Simulation summary

orthorhombic nickel monosilicide (Pnma), (001)-oriented surface, t_film = 8.4 Å
functional: vdW-DF-C09
remark: doubtful: it includes the strain energy of another functional's geometry
surface energy γ: 2.43 J m⁻²

tetragonal MoWC (I-4m2), (100)-oriented surface, t_film = 6.5 Å
functional: PBE
surface energy γ: 2.21 J m⁻²

orthorhombic NiCoSi2 (Pmn21), (010)-oriented surface, t_film = 15.6 Å
functional: PBEsol
remark: doubtful: it includes the strain energy of another functional's geometry
surface energy γ: 2.91 J m⁻²

monoclinic TiHfSi2 (P21/m), (010)-oriented surface, t_film = 7.4 Å
functional: r²SCAN
remark: doubtful: it includes the strain energy of another functional's geometry
surface energy γ: 1.94 J m⁻²

body-centered cubic molybdenum, (311)-oriented surface, t_film = 3.8 Å
functional: spline MEAM (force field)
surface energy γ: 3.08 J m⁻²
experiment: Mo (Im-3m): mean surface energy 1.96 J/m² (solid-vapor, at the melting point)

monoclinic Ge5C3 (Cm), (010)-oriented surface, t_film = 8.4 Å
functional: rev-vdW-DF2
remark: doubtful: it includes the strain energy of another functional's geometry
surface energy γ: 0.46 J m⁻²

BSb (F-43m), (110) surface, 3.7 Å film
functional: PET-OMAD-S (machine-learned potential)
surface energy γ: 1.07 J m⁻²

LiF (Fm-3m), (001) surface, 22.0 Å film
functional: PBEsol
surface energy γ: 0.35 J m⁻²
experiment: LiF (Fm-3m): surface energy 0.34 J/m² (experimental)

orthorhombic NiTiSi2 (Pmmn), (100)-oriented surface, t_film = 5.8 Å
functional: PBEsol
surface energy γ: 1.50 J m⁻²

AuYS2 (P3m1), (11-20) surface, 4.4 Å film
functional: PBE
remark: doubtful: the cells may differ in a second way, such as a distortion that only some of them made, so their differences needn't come from the stated change
surface energy γ: 0.18 J m⁻²

orthorhombic Pd2CoFe (Pmmm), (110)-oriented surface, t_film = 8.7 Å
functional: PET-OMat-S (machine-learned potential)
surface energy γ: 1.56 J m⁻²

hexagonal MoWN2 (P-6m2), (11-20)-oriented surface, t_film = 7.1 Å
functional: PBE
remark: doubtful: it includes the strain energy of another functional's geometry
surface energy γ: 1.91 J m⁻²

orthorhombic TlRbTe (Pnma), (010)-oriented surface, t_film = 10.2 Å
functional: BLYP+D3(BJ)
remark: doubtful: it includes the strain energy of another functional's geometry
surface energy γ: 0.41 J m⁻²

TiIrO4 (I-4m2), (100) surface, 7.7 Å film
functional: PBE
surface energy γ: 0.58 J m⁻²

orthorhombic Co3Mn (Pmmm), (110)-oriented surface, t_film = 8.1 Å
functional: PET-OMat-S (machine-learned potential)
surface energy γ: 2.19 J m⁻²

orthorhombic GaIn2As2Sb (Imm2), (100)-oriented surface, t_film = 6.5 Å
functional: r²SCAN
surface energy γ: 0.59 J m⁻²

face-centered cubic palladium, (001)-oriented surface, t_film = 11.6 Å
functional: PW91
remark: doubtful: it includes the strain energy of another functional's geometry
surface energy γ: 1.48 J m⁻²
experiment: Pd (fcc, Fm-3m): mean surface energy 2.1 J/m²

trigonal Zn2MgO3 (P3m1), (11-20)-oriented surface, t_film = 9.6 Å
functional: PET-OMAD-S (machine-learned potential)
surface energy γ: 1.17 J m⁻²

ZnSnN2 (R3m), (11-20) surface, 10.2 Å film
functional: PBE
surface energy γ: 1.16 J m⁻²

AlInCO (P3m1), (11-20) surface, 6.9 Å film
functional: PBEsol
surface energy γ: 0.60 J m⁻²

trigonal GaBNSb (P3m1), (11-20)-oriented surface, t_film = 8.6 Å
functional: PBEsol
surface energy γ: 0.21 J m⁻²

tetragonal Ti4O5 (I4/m), (100)-oriented surface, t_film = 9.9 Å
functional: CHGNet 0.3.0 (machine-learned potential)
surface energy γ: 0.52 J m⁻²

TiSiC2 (P63mc), (11-20) surface, 8.1 Å film
functional: SevenNet-0 (machine-learned potential)
surface energy γ: 2.29 J m⁻²

α-bismuth, (0001)-oriented surface, t_film = 7.7 Å
functional: PBE
remark: doubtful: it includes the strain energy of another functional's geometry
surface energy γ: 0.12 J m⁻²
experiment: Bi (phase not stated): mean surface energy 0.5 J/m² (513 K)